Calculated properties

[DFT (LDA)] FeSe2 (Pa-3): elastic shear modulus = 120 GPa, Young's modulus = 287 GPa
[DFT-r2SCAN] Ni3PdAs4 (P-3m1): elastic shear modulus = 49 GPa, Young's modulus = 132 GPa